Calculated properties

## ZnCdSi₂O₆ in Cm, +1.5% biaxial strain parallel to (010)
PET-OMat-S (machine-learned potential) results
energy relative to the unstrained cell: 4.943 meV/atom
mean in-plane stress, positive in tension: 5.149 GPa

## rocksalt cesium chloride in Fm-3m, +1% biaxial strain parallel to (001)
PBEsol+SOC results
energy relative to the unstrained cell: 0.689 meV/atom
mean in-plane stress, positive in tension: 0.353 GPa

## half-Heusler ScNiBi in F-43m, -1.6% biaxial strain parallel to (001)
SevenNet-0 (machine-learned potential) results
energy relative to the unstrained cell: 4.622 meV/atom
mean in-plane stress, positive in tension: -2.336 GPa

## lithium niobium molybdenum oxide LiNbMoO₆ in R3
PET-OMat-S (machine-learned potential) results
lowest optical phonon at the zone centre (negative if imaginary): 123.5 cm⁻¹